DFT results

1. HfTaFe intermetallic (I4mm, No. 107): DFT-r2SCAN mean Bader effective charge Q<sub>B</sub> of Hf 1.02 e, mean Bader effective charge Q<sub>B</sub> of Ta 0.00 e, mean Bader effective charge Q<sub>B</sub> of Fe -1.02 e
2. LaCr<sub>2</sub>C<sub>2</sub> (lanthanum chromium carbide) (Fddd, No. 70): DFT-r2SCAN ρλ product along the least favorable axis 41.6 ×10⁻¹⁶ Ω m²
3. BaNdInO<sub>4</sub> (barium neodymium indium oxide) (P2<sub>1</sub>/c, No. 14): DFT-r2SCAN 44 component of the elastic stiffness tensor in Voigt notation 43.6 GPa, 55 component of the elastic stiffness tensor in Voigt notation 56.6 GPa, 66 component of the elastic stiffness tensor in Voigt notation 33.5 GPa, 15 component of the elastic stiffness tensor in Voigt notation -4.1 GPa, 25 component of the elastic stiffness tensor in Voigt notation 3.8 GPa, 35 component of the elastic stiffness tensor in Voigt notation 16.8 GPa
4. Cs<sub>2</sub>NaAuBr<sub>6</sub> (cesium sodium gold bromide) (I4/mmm, No. 139): r²SCAN+rVV10 Cs-site V<sub>zz</sub> 3.58 ×10²¹ V/m², (V<sub>xx</sub> − V<sub>yy</sub>)/V<sub>zz</sub> at the Cs site 0.00, magnitude of the Cs quadrupole coupling constant 0.297 MHz, highest pure quadrupole resonance frequency of cesium 0.064 MHz, Na-site V<sub>zz</sub> -2.26 ×10²¹ V/m², (V<sub>xx</sub> − V<sub>yy</sub>)/V<sub>zz</sub> at the Na site 0.00
5. 2-MnP<sub>4</sub> (P-1, No. 2): DFT-r2SCAN bulk modulus B<sub>0</sub> 145 GPa
6. Cu<sub>2</sub>Fe<sub>2</sub>Br<sub>7</sub> (copper iron bromide) (C2/c, No. 15): r²SCAN+U+rVV10 average Bader volume of Cu 14.1 Å^3, average Bader volume of Fe 14.2 Å^3, average Bader volume of Br 37.2 Å^3
7. Y<sub>2</sub>MnPd<sub>9</sub> intermetallic (P4/mmm, No. 123): DFT-r2SCAN logarithmic volume derivative of the magnetic moment 0.09, bulk modulus B 143 GPa
8. BiInSnBr<sub>6</sub> (bismuth indium tin bromide) (P-31c, No. 163): r²SCAN+rVV10 m<sub>h</sub> (∥ ab) 0.56 m_e, hole mass parallel to the c-axis 0.41 m_e
9. SrSn<sub>5</sub> intermetallic (Immm, No. 71): DFT-r2SCAN ρλ product along the least favorable axis 29.4 ×10⁻¹⁶ Ω m²
10. TiPt<sub>2</sub>Cu<sub>2</sub> intermetallic (C2/m, No. 12): DFT-r2SCAN absorption cross section per unit volume of a small sphere in water from 400 to 700 nm 10 μm²/μm³, absorption cross section per unit volume of a small sphere in water from 700 to 1350 nm 3.8 μm²/μm³
11. CuRhIrS4 (Imma): DFT-r2SCAN reflectivity at 450 nm 41 %, reflectivity at 550 nm 40 %, reflectivity at 633 nm 35 %, reflectivity at 650 nm 35 %
12. Sr3PtSn3 (C2/m): DFT-r2SCAN Sr 4d PDOS at E<sub>F</sub> (states/eV/Sr atom) 0.27, Pt 5d PDOS at E<sub>F</sub> (states/eV/Pt atom) 0.27, Sn 5s PDOS at E<sub>F</sub> (states/eV/Sn atom) 0.022, Sn 5p PDOS at E<sub>F</sub> (states/eV/Sn atom) 0.34
13. MgVO(PO4) (P-1): DFT-HSE06 computed smallest valence-to-conduction band separation at the same k-point 2.59 eV
14. VNi<sub>4</sub>Pd<sub>3</sub> intermetallic (I4/mmm, No. 139): DFT-r2SCAN imaginary dielectric function ε<sub>2</sub> (interband only) at 3 eV 12, imaginary dielectric function ε<sub>2</sub> (interband only) at 5 eV 5.7
15. LiBaLuS<sub>3</sub> (lithium barium lutetium sulfide) (Cmcm, No. 63): DFT-HSE06 computed band-gap energy 2.70 eV
16. Rb<sub>3</sub>LiTl<sub>2</sub>I<sub>6</sub> (rubidium lithium thallium iodide) (C2/m, No. 12): r²SCAN+rVV10 formation energy from the elements -1.29 eV per atom